Computed values

Q: What does DFT-r2SCAN give for Ge2LuO7Y [C2]?
A: The mean atomic volume is 14 Å^3/atom.

Task: estimate the DFT-r2SCAN result for zinc replacing cobalt in a sheet of AlCl6Co (1 out of 4) (remark: doubtful: the cells may be in different spin or electronic states, so their differences needn't come from the stated change).
Answer: computed largest gap near E_F 1.101 eV and computed gap between the highest occupied and lowest unoccupied levels 0.000 eV

Q: What does DFT-r2SCAN give for a neutral sodium vacancy (site 2 of 2) in LaNa2Se4Y [P2/m] (periodic cell with 32 atoms)?
A: The mean radial shift ⟨Δr⟩ of the defect's first neighbours (negative if inward) is 0.034 Å and the maximum change in position of a host atom is 0.066 Å.

Task: estimate the DFT-PBEsol result for silicon replacing tin in D019 Fe3Sn [P63/mmc] (doped with 16.7% silicon).
Answer: near-Fermi-level density of states (DOS, window half-width ≈ 0.4 eV) 0.807 states/eV per atom, spin polarisation of the electronic states near the Fermi level -29.47 %, M_tot per cell 38.54 μB and largest on-site spin moment 2.205 μB